First-principles data

Calculations on the OsF2⁻ + F dissociation channel of electron attachment to an isolated OsF3 molecule with PBE0-D3(BJ)//ωB97X-D3(BJ) (remark: not checked against measurements) yield a thermochemical reaction threshold ΔE(0 K) of 1.46 eV. Calculations on the gas-phase dissociative electron attachment e⁻ + RhOBr2 → RhBr2 + O⁻ with CCSD(T)//ωB97X-D3(BJ) (remark: not checked against measurements; some of this molecule's thresholds have a large triples correction) yield a thermochemical reaction threshold ΔE(0 K) of 2.41 eV. With r²SCAN-D4//ωB97X-D3(BJ), we obtain for electron-impact dissociative attachment of ZrF4 gas forming ZrF3 and F⁻ (remark: not checked against measurements) a thermochemical reaction threshold ΔE(0 K) of 3.42 eV. With B2GP-PLYP-D3(BJ)//ωB97X-D3(BJ), we obtain for the gas-phase dipolar dissociation e⁻ + C2F2 → CF⁺ + CF⁻ + e⁻ (parent molecule: difluoroacetylene) (remark: not checked against measurements) a thermochemical reaction threshold ΔE(0 K) of 13.71 eV. Calculations on ion-pair production in the gas phase (e + AgCl(C2H4) → C2H4⁺ + AgCl⁻ + e) with ωB97M-V//ωB97X-D3(BJ) (remark: not checked against measurements) yield a thermochemical reaction threshold ΔE(0 K) of 9.88 eV. Calculations on the gas-phase dissociative electron attachment e⁻ + BEt2 → BEt + C2H5⁻ with CCSD(T)//ωB97X-D3(BJ) (remark: not checked against measurements) yield a thermochemical reaction threshold ΔE(0 K) of 3.19 eV. With r²SCAN-D4//ωB97X-D3(BJ), we obtain for the gas-phase DEA channel MoCl(CO)2 + e⁻ → MoCl(CO)⁻ + CO (remark: not checked against measurements; a ground state's spin is unsure) a thermochemical reaction threshold ΔE(0 K) of 0.05 eV. Calculations on the gas-phase dissociative ionization e⁻ + MoCpH(CO)2 → MoCpH(CO)⁺ + CO + 2 e⁻ with r²SCAN-D4//ωB97X-D3(BJ) (remark: not checked against measurements; a ground state's spin is unsure) yield a thermochemical reaction threshold ΔE(0 K) of 9.09 eV. With ωB97M-V//ωB97X-D3(BJ), we obtain for the gas-phase ion-pair formation e⁻ + InMe(Me-amd) → In(Me-amd)⁺ + CH3⁻ + e⁻ (Me-amd: N,N'-dimethylacetamidinato) (remark: not checked against measurements) a thermochemical reaction threshold ΔE(0 K) of 7.89 eV. Calculations on the gas-phase dissociative ionization e⁻ + TeCl(OiPr) → Te(OiPr)⁺ + Cl + 2 e⁻ with PBE0-D3(BJ)//ωB97X-D3(BJ) (remark: not checked against measurements) yield a thermochemical reaction threshold ΔE(0 K) of 10.75 eV. With CCSD(T)//ωB97X-D3(BJ), we obtain for the gas-phase ion-pair formation e⁻ + tBuCHO → CH3C(CH2)(CH3)CHO⁺ (rearranged) + H⁻ + e⁻ (parent molecule: 2,2-dimethylpropanal) (remark: not checked against measurements) a thermochemical reaction threshold ΔE(0 K) of 10.46 eV. Calculations on electron-impact dissociative attachment of CH2FCF2 gas forming C2HF3 and H⁻ (parent molecule: 1,1,2-trifluoroethyl radical) with PBE0-D3(BJ)//ωB97X-D3(BJ) (remark: not checked against measurements) yield a thermochemical reaction threshold ΔE(0 K) of 1.29 eV.